Computed values

crystal, symmetry, system, functional, remark, minimum first-shell distance around Cl [Å], longest Cl bond length in the first coordination shell [Å]
K2ReF4Cl2, P4/mmm, at 1.5 GPa, DFT (PBE), doubtful, 2.992, 2.999
ordered Hf0.5Zr0.5Cl4, P2, -, PBE+D3(BJ), -, 2.310, 2.679
FeZnAsCl, Cm, -, PBE+D3(BJ), -, 2.421, 2.730
InVP2Cl2, Pm, -, rev-vdW-DF2, -, 2.343, 2.516
BrClV, Cm, -, PBE+D3(BJ), -, 2.475, 2.480
AlCl3, C2/m, -, PBE+D3(BJ), -, 2.329, 2.330
ClO2W, P4/mmm, "+1.6% (001) biaxial strain, out-of-plane dimension fixed", DFT-LDA, "doubtful: the k-mesh, or the interpolation on it, may be too coarse", 2.384, 2.384